First-principles data

Fe2Co (I4/mcm)
functional: PBE
average volume per atom: 12 Å³ per atom

YPtAs (P-62m)
functional: r2SCAN
average volume per atom: 19 Å³ per atom

FeCo2B (Pmc21)
functional: PBE
density ρ: 8.04 g/cm^3
formation energy with respect to competing phases: 33 meV/atom
cohesive energy: 5.50 eV per atom
Fermi-level density of states: 0.98 per eV per atom

RbKSiF6 (P63mc)
functional: r2SCAN
E_form: -3.4 eV per atom

Co2OsSi (F-43m)
functional: r2SCAN
density ρ: 11.83 g/cm^3
formation energy with respect to competing phases: 128 meV/atom
cohesive energy: 5.67 eV per atom
Fermi-level density of states: 0.69 per eV per atom

NaLi4F5 (R-3m)
functional: HSE06
calculated minimum direct energy gap: 9.99 eV
density ρ: 2.72 g/cm^3
formation energy with respect to competing phases: 29 meV/atom

La3BiFe4O12 (Pm)
functional: r2SCAN linear response, Monte Carlo
Néel temperature from linear-response theory: 637 K

CsCuO (Cmcm)
functional: r2SCAN
E_form: -1.1 eV per atom

TlSr2NiO5 (P4/mmm)
functional: r2SCAN
density ρ: 7.16 g/cm^3
formation energy with respect to competing phases: 45 meV/atom
cohesive energy: 4.62 eV per atom
Fermi-level density of states: 0.31 per eV per atom

Ni5Ge2B (I4/mcm)
functional: PBE
shear modulus: 30 GPa
Young's modulus of elasticity: 86 GPa

Cd(VO)2(PO4)2 (Fdd2)
functional: r2SCAN+U
remark: the magnetic order is undecided
largest site-resolved magnetic moment: 0.74 Bohr magnetons
magnetization: 0.14 T
energetic preference for ferromagnetism over the lowest-lying alternative ordering: 0.0 meV per magnetic atom

NbAl4 (P4/nmm)
functional: r2SCAN
net spin moment: 0.0 μB/atom